Simulation summary

According to LDA, the hafnium niobium nitride HfNb<sub>7</sub>N<sub>8</sub> (P2/m) has a volume of 10.5 A^3/atom. At the MACE-MPA-0 (machine-learned potential) level, LaN<sub>3</sub>O<sub>6</sub> (R3m) (-1.2% biaxial strain in the (0001) plane) (remark: doubtful: it relaxed to a cell whose proportions differ from the given one's by over 8%) shows an E<sub>strain</sub> of 1.120 meV atom⁻¹ and a half-trace of the in-plane stress tensor (compression negative) of -1.052 GPa.